Simulation summary

Sr2Pd2Cd (001) surface (space group Immm, no. 71) by r²SCAN -> surface energy 0.7 J m⁻²
PtBeSi (010) surface (space group Pnma, no. 62) by r²SCAN -> surface energy 1.5 J m⁻²
ThNi (001) surface (space group I41/amd, no. 141), no spin by GGA-PBE -> surface energy 0.9 J m⁻²
Ba2Sr2Cu15 (0001) surface (space group R-3m, no. 166) by GGA-PBE -> surface energy 0.2 J m⁻²
Al3BC (10-11) surface (space group P63/mmc, no. 194) by r²SCAN+rVV10 (remark: may be polar) -> surface energy 2.4 J m⁻²
CuS (111) surface (space group F-43m, no. 216) by r²SCAN -> surface energy 0.6 J m⁻²
Pt3B12S8 (space group R-3m), (02-21) surface by r²SCAN -> surface energy 0.9 J m⁻²
Mg2Ni6B (100) surface (space group Fm-3m, no. 225) by r²SCAN -> surface energy 2.1 J m⁻²
LiRh (space group P-6m2), (10-11) surface by GGA-PBE -> surface energy 1.4 J m⁻²
Hf3Nb2Ga3 (21-31) surface (space group P63/mcm, no. 193) by r²SCAN -> surface energy 2.3 J m⁻²
TaON (001) surface (space group P21, no. 4) by r²SCAN -> surface energy 1.6 J m⁻²
CsLaRh4Ge4 (001) surface (space group P4/nmm, no. 129) by r²SCAN -> surface energy 0.3 J m⁻²
YZnAsO (10-17) surface (space group R-3m, no. 166) by r²SCAN -> surface energy 0.7 J m⁻²
YPd3Se4 (211) surface (space group Pm-3n, no. 223) by r²SCAN+rVV10 -> surface energy 0.8 J m⁻²
MgBe2O3 (010) surface (space group Cmc21, no. 36) by r²SCAN -> surface energy 1.4 J m⁻²
CaYSi2 (space group Pmn21), (011) surface by r²SCAN -> surface energy 1.2 J m⁻²
monoclinic Na2CO3 (101) surface by r²SCAN+rVV10 -> surface energy 0.6 J m⁻²
ZrIr4Pt2Al3 (115) surface (space group P4/mmm, no. 123) by r²SCAN -> surface energy 2.2 J m⁻²
AcInGe (10-12) surface (space group P3m1, no. 156) by r²SCAN -> surface energy 0.9 J m⁻²
SrPdSb (space group Pnma), (101) surface by r²SCAN+rVV10 -> surface energy 0.7 J m⁻²
IrPtSi3 (010) surface (space group Pnma, no. 62) by r²SCAN -> surface energy 1.6 J m⁻²
KCu2Se2 (103) surface (space group I4/mmm, no. 139) by GGA-PBE -> surface energy 0.2 J m⁻²
PbSnTe2 (10-11) surface (space group R-3m, no. 166) by r²SCAN+rVV10 -> surface energy 0.4 J m⁻²
CoSbTe (100) surface (space group P21/c, no. 14), no spin by r²SCAN+rVV10 -> surface energy 0.8 J m⁻²
Y2AlGe (001) surface (space group Amm2, no. 38) by GGA-PBE -> surface energy 0.9 J m⁻²
MgGa (130) surface (space group I41/a, no. 88) by r²SCAN -> surface energy 0.8 J m⁻²
Ca2Pt (110) surface (space group Pnnm, no. 58) by GGA-PBE -> surface energy 0.6 J m⁻²
YMgIn (20-21) surface (space group P-62m, no. 189) by GGA-PBE -> surface energy 1.0 J m⁻²
Sc2O2S (01-11) surface (space group P-3m1, no. 164) by r²SCAN+rVV10 -> surface energy 1.0 J m⁻²
Ti2Ta2Hg2C3 (space group P-3m1), (0001) surface by r²SCAN+rVV10 -> surface energy 1.1 J m⁻²
CrB-type ThRh (010) surface by r²SCAN -> surface energy 1.1 J m⁻²
DyPdSi (101) surface (space group Pnma, no. 62) by r²SCAN -> surface energy 1.2 J m⁻²